We ran HSE06 on Hf2Mo3Nb (space group R-3m) and found that its density of states within about 0.4 eV of the Fermi level is 0.509 states/eV per atom.
We ran r2SCAN on Li substituting for Ge in A15 Nb3Ge (space group Pm-3n) (25% Li) (remark: doubtful: the average over energy may be far from the value at the Fermi level itself, and can even change the other way) and found that its density of states within about 0.4 eV of the Fermi level is 1.096 states/eV per atom.
When the (001) surface of ThCrS3 (space group Pnma) (8.8 Å film) is calculated with r2SCAN (remark: not the ground state), the surface energy is 0.83 J/m2.
We ran LDA on PRhTi (space group P31m) and found that its density of states within about 0.4 eV of the Fermi level is 0.693 states/eV per atom.
We ran SOGGA11-X on Bi substituting for Ba in Ba2NbIrO6 (space group Fm-3m) (1 in 8) (remark: doubtful) and found that its net spin moment of the cell is 1 μB.
We ran LDA on the point defect Sb_{Ti} in r-Al2Ti (1 in every 8 substituted) (remark: doubtful: it includes the strain energy of another functional's geometry) and found that its substitution energy is 2.59 eV.
When BPt2 (space group P63/mmc) is calculated with HISS, the density of states within about 0.4 eV of the Fermi level is 0.375 states/eV per atom.
When the point defect Si_{V} in Cu3V2O8 (copper(II) orthovanadate) (space group P21/c) (1 in every 4 substituted) is calculated with r2SCAN (remark: not the ground state), the net spin moment of the cell is 5 μB and the largest spin moment on one atom is 0.663 μB.
When the point defect v_{S}^× (site 3 of 6) in CdS6Te2Zn7 (space group P3m1) (48-site supercell, all Δμ = 0 relative to the elemental phases) is calculated with r2SCAN+rVV10+SOC (remark: doubtful: it includes the strain energy of another functional's geometry), the defect formation energy is 4.11 eV.
We ran PBEsol on the point defect Au_{Ti} in orthorhombic barium titanium oxide (1 in every 6 substituted) and found that its lattice constant a is 3.958 Å, its lattice constant b is 5.698 Å, its lattice constant c is 5.701 Å, its mean distance from the doped site to its 6 nearest neighbours is 2.090 Å and its change in volume per atom is 1.310 %.
When the point defect Sb_{As} in CdAs2 (cadmium diarsenide) (space group I4122) (1 in every 16 substituted) is calculated with PBEsol, the substitution energy is 0.17 eV.
When lacunar spinel GeSe8V4 is calculated with r2SCAN (remark: doubtful: it includes the strain energy of another functional's geometry), the energy of formation is -0.80 eV/atom.
When the point defect v_{Al}^× in AlCu3Ti2 (space group P63/mmc) (36 atoms/cell) is calculated with PBEsol+DMFT, the largest lasting moment of a d shell in the paramagnet is 0.763 μB and the largest instantaneous moment of a d shell is 1.785 μB.
We ran PBEsol on MnRh3Sc2(10-10) (space group P-3m1) (film thickness 11.5 Å) and found that its density of states within about 0.2 eV of the Fermi level is 0.552 states/eV per atom, its spin polarisation near the Fermi level is 7.19 % and its largest spin moment on one atom is 3.797 μB.
We ran HSE06 on the point defect Po_{Be}^× in zinc-blende beryllium polonide (space group F-43m) (32 atoms/cell) and found that its computed widest gap near the Fermi level is 1.307 eV and its computed gap between filled and empty levels is 0.000 eV.
We ran HSE06 on the point defect Fe_{Ni} in NiSi2V2 (space group C2/m) (1 in every 6 substituted) and found that its density of states within about 0.4 eV of the Fermi level is 0.389 states/eV per atom.